Computed values

HSE06 on r²SCAN geometries predicts that a Zn atom (with a share of the trapped electrons; neighbours O at 1.99, 2.02 and 2.26 Å; nearest metal Ga at 2.41 Å; 2.09 Å from the defect) at an O vacancy (charge 0; the missing O was bonded to 2 Ga and 2 Zn; nearest metals Zn at 2.1 Å, Ga at 2.2 Å, Ga at 2.2 Å, Zn at 2.3 Å and Ga at 3.5 Å) in a-GaZnO (Ga:Zn = 2:1) (remark: such values missed their lab check; a learned potential made the glass) has a C_Q(⁶⁷Zn) of 23.3 MHz and an EFG asymmetry parameter η of 0.31.
DFT (r2SCAN) gives a Zn atom (bonded to 4 O; 3.48 Å from the defect) at an O vacancy with one H 3.9 Å away (charge -1; as H on metal; the missing O was bonded to 4 Zn; the metals nearest to the vacant site are Zn at 1.6 Å, Zn at 1.8 Å, Zn at 1.9 Å, Zn at 2.1 Å and Zn at 2.9 Å) in a-GaZnO (Ga:Zn = 1:2) (remark: such values missed their lab check; a learned potential made the glass; it may ionize in a larger cell; metals trap two of the electrons, and in HSE06 such forms are almost never as stable as charge +1) a C_Q(⁶⁷Zn) of 9.2 MHz and an EFG asymmetry parameter η of 0.53.
HSE06 on r²SCAN geometries predicts that a Zn atom (bonded to 4 O at 1.92 to 2.11 Å) in a-InZnO (In:Zn = 1:2) (melt-quench model no. 3, without defects) (remark: such values missed their lab check; a learned potential made the glass) has a C_Q(⁶⁷Zn) of -25.2 MHz.
DFT (r2SCAN) gives a Zn atom (bonded to 4 O at 1.91 to 2.04 Å) (the lower in coupling of 2 such) in a-InZnO (In:Zn = 1:5) (melt-quench model no. 3, without defects) (remark: such values missed their lab check; a learned potential made the glass) a C_Q(⁶⁷Zn) of 21.5 MHz and an EFG asymmetry parameter η of 0.30.
HSE06 on r²SCAN geometries gives a Zn atom (bonded to 5 O; to 4 O without the defect; 3.74 Å from the defect) at interstitial H (charge -1; as a hydroxyl; nearest metals Zn at 2.4 Å, Ga at 2.4 Å, Zn at 2.5 Å, Zn at 2.7 Å and Zn at 2.7 Å) in amorphous Ga-Zn oxide (Ga:Zn = 1:5) (remark: such values missed their lab check; a learned potential made the glass; metals trap two of the electrons, and in HSE06 such forms are almost never as stable as charge +1; includes a lasting rearrangement of the glass) a C_Q(⁶⁷Zn) of 16.3 MHz.
DFT (r2SCAN) predicts that a Zn atom (bonded to 4 O; 3.36 Å from the defect) at an O vacancy (charge 0; the missing O was bonded to 1 Ga and 2 Zn; nearest metals Ga at 1.5 Å, Zn at 1.7 Å, Zn at 2.2 Å, Zn at 3.1 Å and Zn at 3.2 Å) in amorphous In-Ga-Zn oxide (In:Ga:Zn = 1:1:4) (remark: such values missed their lab check; a learned potential made the glass) has a C_Q(⁶⁷Zn) of 13.0 MHz and an EFG asymmetry parameter η of 0.89.
LAK on r²SCAN geometries predicts that a Zn atom (bonded to 4 O; 2.72 Å from the defect) at an O vacancy (charge 0; the missing O was bonded to 2 In, 1 Ga and 1 Zn; nearest metals In at 1.7 Å, Ga at 1.8 Å, In at 2.7 Å, Zn at 2.7 Å and Ga at 3.6 Å) in amorphous multicomponent oxide with In, Ga and Zn cations in a mole ratio of 3:1:2 (remark: such values missed their lab check; a learned potential made the glass) has a C_Q(⁶⁷Zn) of -23.2 MHz.
DFT (r2SCAN) gives a Zn atom (bonded to 4 O; 2.77 Å from the defect) at an O vacancy holding two H (charge 0; as two H on metals; the missing O was bonded to 4 Zn; nearest metals Zn at 1.8 Å, Zn at 2.1 Å, Zn at 2.4 Å, Zn at 2.8 Å and Ga at 3.4 Å) in amorphous In-Ga-Zn oxide (In:Ga:Zn = 1:3:6) (remark: such values missed their lab check; a learned potential made the glass) a C_Q(⁶⁷Zn) of 38.6 MHz and an EFG asymmetry parameter η of 0.23.
DFT (r2SCAN) gives a Zn atom (bonded to 3 O; to 4 O without the defect; 1.66 Å from the defect) at an O vacancy holding one H (charge -1; as H on metal; the missing O was bonded to 1 In, 1 Ga and 1 Zn; nearest metals Zn at 1.7 Å, Ga at 1.7 Å, In at 2.3 Å, In at 2.8 Å and Zn at 3.2 Å) in amorphous multicomponent oxide with In, Ga and Zn cations in a mole ratio of 2:1:3 (remark: such values missed their lab check; a learned potential made the glass; it may ionize in a larger cell; metals trap two of the electrons, and in HSE06 such forms are almost never as stable as charge +1; the sign means little, as η is near 1) a C_Q(⁶⁷Zn) of 11.0 MHz and an EFG asymmetry parameter η of 0.97.
LAK on r²SCAN geometries gives a Zn atom (bonded to 4 O; 3.33 Å from the defect) at interstitial H (charge +1; as a hydroxyl; nearest metals Ga at 2.4 Å, Zn at 2.6 Å, In at 3.0 Å, Ga at 3.1 Å and Zn at 3.3 Å) in amorphous multicomponent oxide with In, Ga and Zn cations in a mole ratio of 1:3:2 (remark: such values missed their lab check; a learned potential made the glass) a C_Q(⁶⁷Zn) of 32.9 MHz.
HSE06 on r²SCAN geometries gives a Zn atom (bonded to 4 O; 2.33 Å from the defect) at interstitial H (charge +1; as a hydroxyl; nearest metals Zn at 2.3 Å, In at 2.5 Å, In at 2.5 Å, In at 2.7 Å and In at 2.8 Å) in a-InZnO (In:Zn = 1:3) (remark: such values missed their lab check; a learned potential made the glass) a C_Q(⁶⁷Zn) of -17.9 MHz.
DFT (r2SCAN) gives a Zn atom (bonded to 4 O; 2.85 Å from the defect) at an O vacancy holding two H (charge +2; as one H on metal and a hydroxyl; the missing O was bonded to 1 In, 1 Ga and 2 Zn; nearest metals Zn at 2.0 Å, Zn at 2.0 Å, In at 2.2 Å, Ga at 2.4 Å and Zn at 3.4 Å) in amorphous multicomponent oxide with In, Ga and Zn cations in a mole ratio of 1:1:2 (remark: such values missed their lab check; a learned potential made the glass) a C_Q(⁶⁷Zn) of 30.7 MHz and an EFG asymmetry parameter η of 0.75.
LAK on r²SCAN geometries predicts that a Zn atom (bonded to 5 O; 3.29 Å from the defect) at an O vacancy with one H 2.4 Å away (charge -1; as H on metal; the missing O was bonded to 2 Ga and 1 Zn; the metals nearest to the vacant site are Zn at 1.4 Å, Ga at 1.4 Å, Ga at 2.0 Å, Zn at 3.4 Å and Zn at 3.7 Å) in a-InGaZnO4 model prepared by cooling at 3 K/ps (remark: such values missed their lab check; a learned potential made the glass; it may ionize in a larger cell; metals trap two of the electrons, and in HSE06 such forms are almost never as stable as charge +1) has a C_Q(⁶⁷Zn) of -33.1 MHz.
HSE06 on r²SCAN geometries predicts that a Zn atom (bonded to 4 O at 1.98 to 2.01 Å) in amorphous multicomponent oxide with In, Ga and Zn cations in a mole ratio of 1:2:1 (melt-quench model no. 6, without defects) (remark: such values missed their lab check; a learned potential made the glass) has a C_Q(⁶⁷Zn) of 26.2 MHz.
DFT (r2SCAN) gives a Zn atom (bonded to 5 O at 1.89 to 2.22 Å) in amorphous multicomponent oxide with In, Ga and Zn cations in a mole ratio of 1:4:1 (melt-quench model no. 5, without defects) (remark: such values missed their lab check; a learned potential made the glass) a C_Q(⁶⁷Zn) of -21.4 MHz and an EFG asymmetry parameter η of 0.49.
LAK on r²SCAN geometries gives a Zn atom (bonded to 4 O; 3.63 Å from the defect) at an O vacancy holding one H (charge -1; as H on metal; the missing O was bonded to 2 Ga and 1 Zn; nearest metals Ga at 1.8 Å, Ga at 1.8 Å, Zn at 2.4 Å, Zn at 3.0 Å and Zn at 3.3 Å) in a-GaZnO (Ga:Zn = 1:1) (remark: such values missed their lab check; a learned potential made the glass; metals trap two of the electrons) a C_Q(⁶⁷Zn) of 35.5 MHz.
DFT (r2SCAN) gives a Zn atom (bonded to 5 O; 3.01 Å from the defect) at an O vacancy with one H 2.9 Å away (charge -1; as H on metal; the missing O was bonded to 2 Ga and 1 Zn; the metals nearest to the vacant site are In at 2.1 Å, In at 2.1 Å, Zn at 2.2 Å, Zn at 3.3 Å and Ga at 3.4 Å) in amorphous multicomponent oxide with In, Ga and Zn cations in a mole ratio of 2:1:2 (remark: such values missed their lab check; a learned potential made the glass; it may ionize in a larger cell; metals trap two of the electrons, and in HSE06 such forms are almost never as stable as charge +1; includes a lasting rearrangement of the glass) a C_Q(⁶⁷Zn) of -24.6 MHz and an EFG asymmetry parameter η of 0.37.
LAK on r²SCAN geometries gives a Zn atom (with a share of the trapped electrons; neighbours O at 1.93, 1.98 and 2.05 Å; nearest metal In at 2.63 Å; 2.48 Å from the defect) at interstitial H (charge -1; as a hydroxyl; nearest metals Zn at 2.5 Å, Zn at 2.5 Å, In at 2.6 Å, In at 2.9 Å and In at 3.1 Å) in a-InZnO (In:Zn = 1:1) (remark: such values missed their lab check; a learned potential made the glass; it may ionize in a larger cell; metals trap two of the electrons, and in HSE06 such forms are almost never as stable as charge +1; includes a lasting rearrangement of the glass) a C_Q(⁶⁷Zn) of -11.9 MHz and an EFG asymmetry parameter η of 0.86.